DFT results

We ran rev-vdW-DF2//r2SCAN+rVV10 on Cl$_{2}$ on fluorinated bixbyite In$_{2}$O$_{3}$(111) (3.4 bridging F/nm²) (coverage 0.56 per nm², intact) (remark: not checked against measurements) and found that its adsorption energy (negative if bound) is -0.54 eV.